Computed values

crystal & system & method & remark & result \\
\hline
V_O in amorphous In-Ga-Zn-O (In:Ga:Zn = 5:1:6 at. ratio) & model 6 (162 atoms/cell) & HISS + transition-state theory with r2SCAN prefactors & a learned potential made the glass; not checked against measurements & activation energy of the defect's diffusivity (charge +2, 100 to 400 °C) 1.02 eV; log10 of the diffusivity's Arrhenius prefactor in cm²/s (charge +2, 100 to 400 °C) -0.7 \\
interstitial hydrogen in amorphous gallium zinc oxide (Ga:Zn = 1:2) & model 3 (156 atoms/cell) & DD-PBE0 + transition-state theory with r2SCAN prefactors & a learned potential made the glass; the activation energy is too high, to judge by measurements & activation energy of the defect's diffusivity (charge +1, 100 to 400 °C) 1.46 eV; log10 of the diffusivity's Arrhenius prefactor in cm²/s (charge +1, 100 to 400 °C) -0.4 \\
interstitial H in amorphous In-Ga-Zn oxide (In:Ga:Zn = 1:2:1) & 171-atom sample no. 2 & HISS + transition-state theory with r2SCAN prefactors & a learned potential made the glass; the activation energy is too high, to judge by measurements; the highest saddle's energy is only estimated & activation energy of the defect's diffusivity (charge +1, 100 to 400 °C) 1.33 eV; log10 of the diffusivity's Arrhenius prefactor in cm²/s (charge +1, 100 to 400 °C) -1.5 \\
interstitial H in amorphous In-Ga oxide (In:Ga = 3:1) & 180-atom sample no. 3 & r2SCAN + transition-state theory & a learned potential made the glass; the activation energy is too high, to judge by measurements & activation energy of the defect's diffusivity (charge +1, 100 to 400 °C) 1.10 eV; log10 of the diffusivity's Arrhenius prefactor in cm²/s (charge +1, 100 to 400 °C) -1.6 \\
H interstitial in amorphous InGaZnO$_{4}$ & model 4 (168 atoms/cell) & DD-PBE0 + transition-state theory with r2SCAN prefactors & a learned potential made the glass; the activation energy is too high, to judge by measurements; the highest saddle's energy is only estimated & activation energy of the defect's diffusivity (charge +1, 100 to 400 °C) 1.49 eV; log10 of the diffusivity's Arrhenius prefactor in cm²/s (charge +1, 100 to 400 °C) -0.2 \\
amorphous indium gallium zinc oxide (In:Ga:Zn = 2:1:3 in atomic ratio) with interstitial hydrogen & model 6 (162 atoms/cell) & r2SCAN + transition-state theory & a learned potential made the glass; the activation energy is too high, to judge by measurements & activation energy of the defect's diffusivity (charge +1, 100 to 400 °C) 1.32 eV; log10 of the diffusivity's Arrhenius prefactor in cm²/s (charge +1, 100 to 400 °C) -1.4 \\
interstitial hydrogen in amorphous indium zinc oxide (In:Zn = 1:2) & model 5 (156 atoms/cell) & HSE06 + transition-state theory with r2SCAN prefactors & a learned potential made the glass; the activation energy is too high, to judge by measurements & activation energy of the defect's diffusivity (charge +1, 100 to 400 °C) 1.32 eV; log10 of the diffusivity's Arrhenius prefactor in cm²/s (charge +1, 100 to 400 °C) -0.5 \\
amorphous indium gallium zinc oxide (In:Ga:Zn = 2:2:1 in atomic ratio) with interstitial hydrogen & model 1 (168 atoms/cell) & HISS + transition-state theory with r2SCAN prefactors & a learned potential made the glass; the activation energy is too high, to judge by measurements & activation energy of the defect's diffusivity (charge +1, 100 to 400 °C) 1.40 eV; log10 of the diffusivity's Arrhenius prefactor in cm²/s (charge +1, 100 to 400 °C) -0.6 \\
interstitial H in amorphous In-Ga-Zn oxide (In:Ga:Zn = 1:4:1) & 174-atom sample no. 8 & r2SCAN + transition-state theory & a learned potential made the glass; the activation energy is too high, to judge by measurements & activation energy of the defect's diffusivity (charge +1, 100 to 400 °C) 1.45 eV; log10 of the diffusivity's Arrhenius prefactor in cm²/s (charge +1, 100 to 400 °C) -0.1 \\
an O vacancy in amorphous In-Ga-Zn oxide (In:Ga:Zn = 3:1:2) & 168-atom sample no. 5 & r2SCAN + transition-state theory & a learned potential made the glass; not checked against measurements & activation energy of the defect's diffusivity (charge +2, 100 to 400 °C) 1.02 eV; log10 of the diffusivity's Arrhenius prefactor in cm²/s (charge +2, 100 to 400 °C) -1.5 \\
amorphous indium gallium zinc oxide (In:Ga:Zn = 4:1:1 in atomic ratio) with interstitial hydrogen & model 7 (174 atoms/cell) & r2SCAN + transition-state theory & a learned potential made the glass; the activation energy is too high, to judge by measurements; corrected for the glass's own relaxation & activation energy of the defect's diffusivity (charge +1, 100 to 400 °C) 1.00 eV; log10 of the diffusivity's Arrhenius prefactor in cm²/s (charge +1, 100 to 400 °C) -2.0 \\
V_O in a-Ga-Zn-O (Ga:Zn = 1:5) & averaged over samples & DD-PBE0 + transition-state theory with r2SCAN prefactors & a learned potential made the glass; not checked against measurements & activation energy of the defect's diffusivity (charge +2, 100 to 400 °C) 1.53 eV \\